First-principles data

Compound, Symmetry, System, Theory, Mean nearest-neighbor separation [angstrom], Distance between the top and bottom atomic planes of the slab [angstrom], Shortest interatomic distance [angstrom]
N2OTi6, P-31m, "(10-10) facet, 13.4-Å-thick slab", r2SCAN, 2.041, 11.85, 1.915